r2SCAN meta-GGA predicts that K6TlF12 (R-3) has a field gradient Vzz (K) of 1.89 ×10²¹ V/m², a field gradient's asymmetry (K) of 0.35, a quadrupole coupling size (K) of 2.76 MHz, a highest NQR line (K) of 1.41 MHz, a field gradient Vzz (Tl) of 12.1 ×10²¹ V/m² and a field gradient's asymmetry (Tl) of 0.00.